DFT results

r2SCAN gives HfCuGe₂ (P4/nmm) a V/N of 16.1 Å³/atom.
In the lab, TeO2 (P41212) shows a cohesive energy of 3.57 eV per atom (heats of formation). In the lab, TeO2 (paratellurite, P41212) shows a density of 5.9 g/cm³ (single crystal, 293 K). r2SCAN+rVV10 gives TeO2 (P42/ncm) a density of 5.18 g/cc, a ΔE vs. competing phases of 31 meV per atom and an atomization energy per atom of 3.82 eV per atom.
PBE gives DyPd₂Ga (Pnma) (remark: 4f moments left out) a net spin moment of 0.00 Bohr magnetons per atom.
r2SCAN+U predicts that MnCm₂O₄ (I4/mmm) has a maximum local magnetic moment of 6.39 Bohr magnetons, a μ0M of 0.00 T and an E(lowest non-FM order) − E(FM) of -38 meV per magnetic atom.
r2SCAN gives MnWN₂ (P6₃/mmc) a ΔHf of -0.63 eV per atom.
HSE06 gives Mn₆As₂Se₃ (R3m) a calculated band gap of 1.01 eV.
HSE06 gives Mg₃OsH₆ (P6₃/mmc) a calculated minimum direct band gap of 1.48 eV.
r2SCAN+U gives Cu3Mn3O8 (Imm2) a maximum local magnetic moment of 3.88 Bohr magnetons, a μ0M of 0.64 T, an absolute value of the spin polarization at EF of 100 % and an E(lowest non-FM order) − E(FM) of 36 meV per magnetic atom.
HSE06 predicts that ordered CsGa₀.₅Al₀.₅H₂ (Pmma) has a calculated minimum direct band gap of 1.30 eV.
r2SCAN gives Tl₃TaSe₄ (thallium tantalum selenide) (I4̄3m) a density of 7.27 g/cc, a ΔE vs. competing phases of -61 meV per atom and an atomization energy per atom of 3.75 eV per atom.
r2SCAN gives CaGa₂N₂ (P6₃/mmc) a net spin moment of 0.00 Bohr magnetons per atom.
In experiments on AlPO4 (hexagonal, P3121), the formation enthalpy is -1734 kJ/mol, or -2.995 eV/atom (298.15 K). r2SCAN+rVV10 gives CrVO4-type aluminum phosphate a ΔHf of -2.86 eV per atom.